Computed values

[DFT-PBEsol] monolayer of NbOCl2 isostructural with NbOI2, relaxed from an initially polar configuration at a biaxial strain of +4% (remark: not checked against measurements): lattice constant along the metal-oxygen chain axis = 4.023 Å, lattice constant along the halogen-bridged axis = 6.916 Å, thickness d (outermost atomic plane to outermost atomic plane) = 3.79 Å, metal dimerization (long minus short metal-metal distance across the halogen bridges) = 0.888 Å, in-plane P_2D = 231 pC/m, cation effective charge over the full polar displacement = 8.6 e
[DFT (LDA)] NbOI2-type monolayer NbOI2, at +2% strain along the metal-oxygen chain axis with the other axis held, relaxed from a polar start (remark: not checked against measurements): lattice constant along the metal-oxygen chain axis = 3.910 Å, lattice constant along the halogen-bridged axis = 7.402 Å, thickness d (outermost atomic plane to outermost atomic plane) = 4.52 Å, metal dimerization (long minus short metal-metal distance across the halogen bridges) = 1.223 Å, in-plane P_2D = 125 pC/m, cation effective charge over the full polar displacement = 9.7 e
[DFT-PBEsol] monolayer of NbOBr2 isostructural with NbOI2, energy-minimized from a polar starting model (remark: not checked against measurements): lattice constant along the metal-oxygen chain axis = 3.864 Å, lattice constant along the halogen-bridged axis = 6.966 Å, thickness d (outermost atomic plane to outermost atomic plane) = 4.17 Å, metal dimerization (long minus short metal-metal distance across the halogen bridges) = 0.968 Å, in-plane P_2D = 122 pC/m, cation effective charge over the full polar displacement = 10.2 e